DFT results

## In4P3As on GaIn3As3Sb at −1.2% strain, cation first
PBEsol results
size of the barrier's strain: 1.45 %

## GaPt3Pd2 (Cm)
r²SCAN results
volume: 15 Å³ per atom

## Hf2N2S (P-3m1)
r2SCAN+rVV10 results
formation energy: -2.0 eV per atom

## Fe3Si4O10Cl2 (P-1)
r2SCAN+U+rVV10 results
formation energy: -2.5 eV per atom

## Pt2La2H (Amm2)
r2SCAN+rVV10 results
magnetic moment: 0.0 μB per atom

## WS2 with 40% MoS2, doped with 10^20.55 cm⁻³ Nb, grown at 1100 °C with anion share 0.85 and 10^−2 bar of hydrogen, annealed at 500 °C
HSE06 defect energies with mass action results
remark: hydrogen from H2 or its compound with the anion, whichever gives it the lower chemical potential; in holes, at the solubility limit
log10 of the doping limit per cm³: 20.68

## CoMnCa2Si2 (P-4m2)
r²SCAN results
volume: 19 Å³ per atom

## CuLi4Cl5 (I4/m), hydrogen at an interstitial site (H_i)
the study of a defect in HSE06 (on r2SCAN+rVV10's structures) results
defect's donor level by HSE06, below the conduction-band bottom: 3.05 eV
defect's acceptor level by HSE06, above the valence-band top: 1.21 eV
defect's deepest level by HSE06, from the nearer band edge: 1.21 eV

## Na2O2 (P63/mmc)
HSE06 results
calculated least direct gap: 3.89 eV

## GaN, doped with 10^19 cm⁻³ Be and 10^19 cm⁻³ In, grown at 700 °C with anion share 1
VASP (PBEsol with hybrid band edges) results
acceptor level: 0.406 eV

## Heusler Au2ZrIn (Fm-3m)
r2SCAN+rVV10 results
formation energy: -0.5 eV per atom

## TaO5P (Cc)
HSE06 results
calculated band gap: 5.3 eV

## Pb2Ni2ZrSc (P-4m2)
r²SCAN results
volume: 20 Å³ per atom

## BiHoO3 (R3c)
HSE06 results
remark: 4f levels left out
calculated least direct gap: 4.51 eV

## zinc-blende CdTe (F-43m)
the study of doping limits (r2SCAN+rVV10, against HSE06's band edges) results
n-type doping limit below the conduction-band bottom: -0.30 eV
p-type doping limit above the valence-band top: -0.26 eV

## Ni2NdGe2 (100) surface (I4/mmm)
r²SCAN results
adsorption energy of whole CH4 in r2SCAN: -0.24 eV